Simulation summary

formula	space group	method	result
Ga$_3$PtBa	Cmcm, No. 63	r2SCAN	CIELAB lightness L* 80; a* 1; CIE 1976 b* coordinate 10; chroma C* 10
MoH$_2$Br$_8$	C2/m, No. 12	r²SCAN+rVV10	mean atomic volume 26.4 Å^3/atom